Calculated properties

At the DFT-r2SCAN level, F on O's site in amorphous InGaZnO4 of low density (5.53 g/cm³) (charge +1, as a fluoride ion, with F bonded to Ga at 1.92 Å, Zn at 2.10 Å, In at 2.32 Å) (remark: a learned potential made the glass) shows a highest local vibrational mode frequency of the defect (harmonic, frozen host) of 418 cm-1 and a q_Bader of that F of -0.80 e.